Compound  Symmetry  Functional  Result
Zr4TaGa2C3  R3m, No. 160  PBE  shear modulus 103 GPa; Young's modulus 252 GPa
RuO(SeO3)  C2/m  HSE06+D3  cell volume per atom 12 Å3/atom